Simulation summary

Crystal, Case, Functional, Remark, "Energy of molecular adsorption, with negative values meaning bound [eV]"
non-crystalline SiO₂ with 4.1 surface OH groups per square nanometer, "Mo(CO)6 adsorbed on a full inhibitor layer of butyl(dimethylamino)dimethylsilane (bound by SiMe2(nBu)(NMe2) + H* → SiC6H15* + C2H7N; 2.1 per nm²), slab cell with a surface area of 1.45 nm²", rev-vdW-DF2//r²SCAN+rVV10, not checked against measurements; one patch of a glass that a learned potential made; the slab has a lower form, -0.39